Calculated properties

a free-standing (-111) film of 6 cation layers cut from monoclinic (P21/c) HfO2, with 2 H2O taken up on each face, doped with 2 N for O and 1 O vacancy per 44 Å² cell, dopants in the outermost cation layer by r2SCAN+rVV10 (remark: not checked against measurements) => mean number of cations bound to NH2 2, mean bond length of NH2 2.30 Å, mean Bader charge of NH2 -0.63 e, shortest N–N distance 3.63 Å, smallest separation between nitrogen and a vacant oxygen site 3.36 Å, mean Δ(bond vector) far from dopants 0.00 Å